Q: What does r²SCAN+rVV10 give for WF6 adsorbed on bare TiN(111), ending in Ti (coverage 1.08 per nm², intact) (remark: this method missed its lab check; partly dissociated, with a bond stretched by over 18%; the slab's magnetism is unchecked; the slab's magnetism is probably much exaggerated; at best metastable, as a reacted form is lower in r2SCAN+rVV10)?
A: The adsorption energy (negative if bound) is -3.17 eV.

Task: estimate the r2SCAN result for an O atom (bonded to 2 In, 1 Ga and 1 Zn; to 3 In and 1 Zn without the defect; 3.80 Å from the defect) at an O vacancy holding one H (charge -1; as H on metal; the missing O was bonded to 3 In and 1 Zn; nearest metals Zn at 1.5 Å, Zn at 1.7 Å, Zn at 1.8 Å, Zn at 2.4 Å and Zn at 3.2 Å) in am-InGaZnO4 (remark: such values missed their lab check; a learned potential made the glass; metals trap two of the electrons, and in HSE06 such forms are almost never as stable as charge +1; includes a lasting rearrangement of the glass).
Answer: quadrupole coupling C_Q of ¹⁷O 2.40 MHz and field-gradient asymmetry η 0.30

Q: What does rev-vdW-DF2 with spin-orbit coupling give for a 5-layer stack of WS2 in AbA CaC BcB CaC AcA stacking (sites lettered from the bottom, anions in capitals) (remark: not checked against measurements)?
A: The conduction band minimum relative to the vacuum above (at 0.53 of the way from Γ to K) is -4.413 eV, the share of the conduction band minimum on layer 1 from the bottom is 5 %, the share of the conduction band minimum on layer 2 from the bottom is 23 %, the share of the conduction band minimum on layer 3 from the bottom is 45 %, the share of the conduction band minimum on layer 4 from the bottom is 23 % and the share of the conduction band minimum on layer 5 from the bottom is 4 %.

Q: What does RPBE on rescaled PBEsol geometries give for the ruthenium metal(20-23) surface in P63/mmc (vicinal surface without reconstruction, (10-11) terraces ending in two closely spaced planes, edge termination most favoured by PBEsol, whose most undercoordinated atom is 7-coordinate Ru) (remark: not checked against measurements)?
A: The work function is 4.54 eV.
In the lab, Ru (hexagonal close packed, P63/mmc) shows a work function of 4.71 eV.

Task: estimate the r²SCAN on HSE06 geometries result for carbon at an interstitial site in quartz (silicon dioxide) in P3221 (charge +1, spin 1/2, about C1 symmetry, nucleus: C with 1 O at 1.17 Å and 2 Si at 1.97 to 2.00 Å, part of the defect, 1.17 Å from the atom with the most spin) (remark: a lower, rearranged state exists).
Answer: net spin on the atom (in its Voronoi cell) 0.215 electrons

Q: What does ωB97M-V//r²SCAN+rVV10 give for HBr adsorbed on aminated monoclinic HfO2(001), with 3.8 bridging NH2 and 3.8 bridging OH per nm² (coverage 0.95 per nm², reacted: split into Br (on Hf) and H (on O), 1 Br-H bond opened) (remark: not checked against measurements; the surface is metastable, as it has a lower form; other products may be lower)?
A: The reactive adsorption energy from the gas (negative if exothermic) is -1.56 eV.

Q: What does optB88-vdW//rev-vdW-DF2 give for the reaction CH* → C* + H* on Rh(111) precovered with 4.0 C per nm² (1.01 nm² cell) (remark: not checked against measurements)?
A: The reaction energy (each species adsorbed separately) is 0.79 eV.

Task: estimate the r²SCAN on HSE06 geometries result for the complex formed by hydrogen at an interstitial site and a substitutional platinum dopant in diamond cubic silicon in Fd-3m (charge 0, spin 1/2, about Cs symmetry, nucleus: Si with 3 Si at 2.33 to 2.38 Å, 1 H at 2.35 Å and 1 Pt at 2.37 Å, 2.37 Å from the atom with the most spin, mean of 2 alike).
Answer: net spin on the atom (in its Voronoi cell) 0.151 electrons